First-principles data

Calculations on the reaction Si-O + H2 → Si-H + H-O of one molecule with one Si-O bond in amorphous ZrSiO4 (at one 1.65 Å bond picked as typical, with the attacked Si bonded to 4 O, and the leaving O to 1 Si and 2 Zr at angles of 98° and 139° to the bond) with rev-vdW-DF2 on r2SCAN+rVV10 geometries (remark: not checked against measurements; a learned potential made the glass; the search is unsure in glasses with a metal) yield an energy of the molecule beside the bond before it reacts (relative to the free gas and the empty glass) of 0.23 eV.
With PBEsol on HSE06 geometries, we obtain for a nitrogen-on-oxygen substitution complexed with a zinc-on-aluminum substitution (N_O–Zn_Al) in alpha-alumina (No. 167) (0 charge state, S = 1, near-C1 symmetry) a net spin on all the Al atoms of 0.04 electrons, a net spin on all the N atoms of 1.36 electrons, a net spin on all the O atoms of 0.54 electrons and a net spin on all the Zn atoms of 0.07 electrons.
With rev-vdW-DF2//r2SCAN+rVV10, we obtain for a neutral S atom on Si's site in clean Si(001)-2×1, strained by −3.0% in its plane (2.22 nm² cell) (remark: r2SCAN+rVV10 missed its lab check; may include the trapping of the dopant's carrier) a segregation energy from the ninth atomic layer to the top atomic layer (negative if favourable) of -2.89 eV, a segregation energy from the ninth atomic layer to the second atomic layer (negative if favourable) of -1.07 eV, a segregation energy from the ninth atomic layer to the third atomic layer (between the dimer rows) (negative if favourable) of -0.10 eV and a segregation energy from the ninth atomic layer to the fourth atomic layer (between the dimer rows) (negative if favourable) of -0.23 eV.
Calculations on gaseous SnMe3(tBu) (name: (tert-butyl)trimethyltin) with G0W0@ωB97X-D3(BJ)//ωB97X-D3(BJ) (remark: not checked against measurements) yield a binding energy of occupied level 14 (counted from the highest, with levels of like energy grouped) of 22.2 eV and a binding energy of occupied level 15 (counted from the highest, with levels of like energy grouped) of 25.1 eV.
With ωB97M-V//ωB97X-D3(BJ), we obtain for the product complex of the gas-phase silylation Ir(acac)3 + SiH4 → Ir(SiH3)(acac)2 + Hacac (singlet; Hacac: acetylacetone (enol), acac: acetylacetonate) (remark: not checked against measurements) an enthalpy at 298 K relative to the separated reactants of -17.0 kJ/mol.
With transition-state theory on ωB97M-V//r2SCAN+rVV10, we obtain for the etch step (*N)2(*NH)SiF + HF(g) + NH3(g) → (*N)2SiF2···*NH2 + NH3(g) (HF adding across the Si-N back bond (to *NH), with NH3 as the proton's relay) on β-Si3N4(0001) surface with 6.0 OH and 6.0 NH groups per nm² (1.50 nm² surface cell) (remark: r2SCAN+rVV10 missed its lab check on barriers; a lower path may exist; the surface is metastable, as it has a lower form) a log10 of the rate constant of crossing the barrier in s⁻¹ (from the adsorbed state, 25 °C) of -16.0, a log10 of the rate constant of crossing the barrier in s⁻¹ (from the adsorbed state, 250 °C) of -3.8 and a log10 of the rate constant of crossing the barrier in s⁻¹ (from the adsorbed state, 600 °C) of 2.8.
With CCSD(T)//ωB97X-D3(BJ), we obtain for the gas-phase dissociative electron attachment e⁻ + MoCpH(CO) → MoCp(CO) + H⁻ (remark: not checked against measurements; some of this molecule's thresholds have a large triples correction; a ground state's spin is unsure) a thermochemical threshold energy at 0 K of 2.06 eV.
Calculations on the band of the in-plane vibration of H bonded to three Mo (mixed with the up-and-down vibration of H bonded to three Mo; 2 modes per cell) at the reacting site after the step Me* → CH2* + H* (earlier: Me is adsorbed alone) on clean Mo(110) (cell area 1.1 nm²) with rev-vdW-DF2 (remark: such values missed their lab check in r2SCAN+rVV10; the product may have lower forms) yield a harmonic wavenumber (intensity-weighted mean) of 792 cm-1.
With HSE06 ΔSCF on r2SCAN+rVV10 geometries, we obtain for an F atom (bonded to Hf of the surface) of reacted F2 (split into 2 × F (on Hf)) on hydroxylated m-HfO2(-111) surface with terminal OH, bridging OH and H2O coverages of 2.3, 2.3 and 2.3 nm⁻² (coverage 0.76 × 10¹⁴ cm⁻²) (remark: not checked against measurements; other products may be lower) a core-level F 1s binding-energy shift (relative to F bonded to F in gaseous F2) of -8.40 eV.
Calculations on a Ge dangling bond back-bonded to three Ge atoms near the SiO2/Ge(001) interface (0.7 Å into the Ge from interface 1, total charge 0, reaction: Ge• + HCl → Ge-Cl + H) with HISS (remark: one path at one site in one model; the released atom ends up bonded, not free; an end point may not be fully relaxed; the reactants have a lower arrangement; not checked against measurements) yield an energy of the initial state relative to the neutral dangling bond alone and HCl in the gas of 0.84 eV.
With r2SCAN on HSE06 geometries, we obtain for nitrogen in an interstitial position (N_i) in cubic indium oxide (charge +2, spin 1/2, about C1 symmetry, nucleus: In with 6 O at 2.10 to 2.27 Å, 2.85 Å from the atom with the most spin) a quadrupole coupling eQVzz/h of ¹¹⁵In of 206 MHz and a net spin on the atom (in its Voronoi cell) of 0.005 electrons.
With r²SCAN, we obtain for a Ga atom (bonded to 4 O; 3.34 Å from the defect) at interstitial H (charge -1; as H on metal; nearest metals In at 1.8 Å, In at 1.9 Å, In at 2.7 Å, In at 3.0 Å and Zn at 3.2 Å) in amorphous 3:2:1 indium-gallium-zinc oxide (remark: not checked against measurements; a learned potential made the glass; usually not the lowest form at this charge; without the cell's charged background, about 0.2 eV higher per unit of positive charge; with the core hole its sign may differ) an initial-state Ga 1s binding-energy shift (relative to its element's mean in the defect-free film) of -0.11 eV and an initial-state Ga 1s binding-energy shift (relative to the same atom without the defect) of -0.14 eV.